DFT results

Er5Co2Te2 (space group Cmcm); r²SCAN; average volume per atom: 24 Å³/atom